crystal	case	method	remark	stable defect charge at EF − EV = 0, with EV that of a-Si3N4 [e]	thermodynamically stable charge state for EF at the a-Si3N4 CBM [e]
an N vacancy near the interface of SiO2 on Si3N4	5.0 Å into the amorphous Si3N4 from interface 2, at a site bonded to 3 Si	HISS	one site in one model; shallow levels aren't counted	1	-2